Formula & Symmetry & Theory & Magnetic moment [μB per atom] & observed \\
\hline
CaLu2O4 & Pnma & r2SCAN & 0.00 & - \\
Y5InSe4 & I4/m & r2SCAN+rVV10 & 0.00 & - \\
iron rhodium & R-3m & r2SCAN & 0.00 & FeRh (CsCl-type, Pm-3m): saturation moment per atom = 1.85 μB (polycrystal, 52.0 at.% Rh; high-temperature ferromagnetic phase, extrapolated to 0 K, magnetization) \\
LiIr & P-6m2 & r2SCAN & 0.00 & - \\
Ge5Te6 & C2/c & HSEsol & 0.00 & - \\
Fe5Al6 & I4/mmm & r2SCAN & 0.00 & - \\
Mg4HgS5 & R3m & HSE06 & 0.00 & - \\
Li2ZnSiS4 & Pc & r2SCAN & 0.00 & - \\
Sc3IrO6 & R-3 & HSE06 & 0.00 & - \\
BaBe2P2 & I4/mmm & r2SCAN+rVV10 & 0.00 & - \\
Cd2ZnTe3 & Imm2 & r2SCAN+rVV10 & 0.00 & - \\
Sr5Sn2P6 & Pbam & r2SCAN+rVV10 & 0.00 & - \\